Q: What does vdW-DF2 give for a 2D form of ZrGeTe4 (space group Cmc21, no. 36) (1 layer)?
A: The average electron effective mass is 0.49 mₑ.

Q: What does rev-vdW-DF2 give for a 2D form of β-MgCl2 (space group P-3m1, no. 164) (4 layers)?
A: The average electron effective mass is 0.36 mₑ.